DFT results

At the PBEsol level, Zr5Ti (P-62m) shows an average linear CTE at room temperature from full quasi-harmonic PBEsol calculations of 6.5 ×10⁻⁶ K⁻¹ and a degree of compensation of positive thermal expansion by NTE modes at room temperature, calculated with PBEsol of 0.0 %.
According to PBEsol, Zn₄ScY₃ (Im3̄m) has a logarithmic average phonon frequency ω_log of 11.4 meV, a clean-limit London penetration depth of 68 nm, a coherence length ξ of the defect-free superconductor of 70 nm, a superconducting gap variation over the Fermi surface of 69 % and a product λ⟨ω²⟩ of EPC constant and mean square phonon frequency of 147 meV².
According to r2SCAN+rVV10, PdRh₃Ba₂ (R3̄m) has a ΔHf of -0.28 eV/atom.
At the HSE06 level, VBiBa₂O₆ (Cmc2₁) shows a calculated smallest direct gap of 4.03 eV.
At the r2SCAN level, PbPo6Te2 (R-3) shows a ΔHf of -0.02 eV/atom.
According to r2SCAN+rVV10, Pb2(HF2)(PF6)F2 (P-1) has a calculated smallest direct gap of 6.05 eV.
At the r2SCAN+rVV10 level, Mo₂Tl₂O₇ (C2/c) shows a ΔHf of -1.81 eV/atom.
At the a learned potential, quasi-harmonic to first order, on a structure that the potential relaxed and DFT didn't level, Zr₅BP₃ (P6₃/mcm) shows a thermal expansion coefficient along the c axis at room temperature from a machine-learned potential of 11.4 ×10⁻⁶ K⁻¹.